DFT results

According to HSEsol, Na substituting for Ge in Cu2GeS3 [Imm2] (1 in 5) has an electronic DOS in a window of about ±0.4 eV centered on the Fermi energy of 0.286 states/eV per atom.
According to GGA-PBEsol, a neutral Sb vacancy defect (Vac$_{\mathrm{Sb}}$) in Au1 Sb1 Se3 Sr1 [#11] (24-atom supercell) has an electronic DOS in a window of about ±0.4 eV centered on the Fermi energy of 0.351 states/eV per atom.
According to r²SCAN, Cd3 Ge2 La8 Mg3 [#139] has an electronic DOS in a window of about ±0.4 eV centered on the Fermi energy of 0.889 states/eV per atom and a ΔE$_{mix}$ vs. P4/mmm Mg$_{3}$La$_{4}$Ge and P4/mmm Cd$_{3}$La$_{4}$Ge of 4.620 meV atom⁻¹.
At the r²SCAN+SOC level, an Al dopant on a Zn site (Al$_{\mathrm{Zn}}$) (7-fold site) in Ge3 La2 Zn6 [#189] (site fraction 1/18) shows an electronic DOS in a window of about ±0.4 eV centered on the Fermi energy of 0.204 states/eV per atom.
According to r²SCAN+D3(BJ)-ATM+SOC, In1 Sr4 Zn1 [#123] has an electronic DOS in a window of about ±0.4 eV centered on the Fermi energy of 0.754 states/eV per atom.
At the rev-vdW-DF2 level, As3 Ca2 Mg1 Rh4 [#115] shows an electronic DOS in a window of about ±0.4 eV centered on the Fermi energy of 0.523 states/eV per atom.
According to HSE, Ag8 Ga1 [#139] has an electronic DOS in a window of about ±0.4 eV centered on the Fermi energy of 0.223 states/eV per atom.
According to GGA-PBEsol, a Nb dopant on a Ti site (Nb$_{\mathrm{Ti}}$) (next to 8 Rh and 4 Ti) in Ir1 Rh2 Ti3 [#123] (site fraction 1/12) has an electronic DOS in a window of about ±0.4 eV centered on the Fermi energy of 0.976 states/eV per atom.